First-principles data

According to HSE06 on r2SCAN geometries, an In atom (bonded to 6 O at 2.15 to 2.25 Å) in low-density non-crystalline InGaZnO4 (mass density 5.53 g/cm³) (non-defective cell, melt-quench realization 2) (remark: such values missed their lab check, which had only other elements; a learned potential made the glass; the sign means little, as η is near 1) has a quadrupole coupling C_Q of ¹¹⁵In of -133 MHz.